Calculated properties

L12 trinickel silicide | DFT (r2SCAN) | a-axis lattice constant 3.464 Å [experiment: a = 3.504 Å (Cu3Au type)]
In-substituted Ga$_{0.75}$Sc$_{0.25}$N in the rocksalt structure (In cation-site fraction 12.5%), 0 GPa, Ga$_{30}$Sc$_{12}$In$_6$N$_{48}$ quasirandom supercell, single configuration | r2SCAN+rVV10 (remark: not checked against measurements) | unit-cell parameter a 4.350 Å